Calculated properties

We ran DFT (PBEsol) on randomly placed Ir atoms on Al sites in Al3Ir in P63/mmc (6.2 per 100 lattice sites, or 8% of the Al sites) (remark: the perfect host distorts too; many defects may have changed form on relaxing) and found that its shortest distance from Ir to the nearest Ir is 2.56 Å, its shortest distance from Ir to the nearest Al is 2.33 Å and its shortest distance from Al to the nearest Al is 2.54 Å.